Compound	Symmetry	Method	Remark	Result
LaOsTe4Tm4	Cm, No. 8	r²SCAN+rVV10	-	volume 28.9 Å³ per atom
CoZn	Pmma, No. 51	r²SCAN	-	volume 12.0 Å³ per atom
Th2N2Se	P-3m1	r²SCAN	-	G 63 GPa; E-modulus 162 GPa
Cu3InO6	R-3m, No. 166	r²SCAN	the magnetic order is undecided	highest magnetic moment on any atom 0.81 μ_B; magnetisation μ0M 0.16 T; Fermi-level spin polarization magnitude 52 %; ferromagnetic stabilization energy relative to the lowest competing magnetic order 0.0 meV per magnetic atom
tetragonal AsFeMn	-	r²SCAN	-	theoretical bandgap 0.00 eV
BBaCuNdO5	P4bm, No. 100	r²SCAN	-	bulk modulus B 118 GPa
LiMnOs3	P2/c	r²SCAN	-	volume 14.6 Å³ per atom
AlBa2MnN3	P-1, No. 2	r²SCAN	-	volumetric mass density 5.62 g cm⁻³; formation energy with respect to competing phases 102 meV/atom; cohesive energy per atom 4.52 eV atom⁻¹
CoMn2O5	P21	r²SCAN+U	-	volume 10.3 Å³ per atom
CoMgO2	P3m1, No. 156	r²SCAN+U	-	bulk modulus B 133 GPa
CrWF7	C2221	r²SCAN+U+rVV10	-	highest magnetic moment on any atom 2.37 μ_B; magnetisation μ0M 0.00 T; ferromagnetic stabilization energy relative to the lowest competing magnetic order -20 meV per magnetic atom
Co2Ga3	I4/mmm, No. 139	DFT-LDA	-	volumetric mass density 8.25 g cm⁻³; formation energy with respect to competing phases 148 meV/atom; Fermi-level density of states 0.51 per eV per atom
S5SbScSn	C2/m, No. 12	r²SCAN+rVV10	-	formation energy with respect to competing phases 35 meV/atom
AsFeNi	P4/nmm, No. 129	r²SCAN	-	bulk modulus B 146 GPa
O5SnV2	C2/c, No. 15	r²SCAN+U+rVV10	-	theoretical bandgap 0.32 eV
TlFeTe2	C2/c	r²SCAN+rVV10	-	G 8 GPa; E-modulus 22 GPa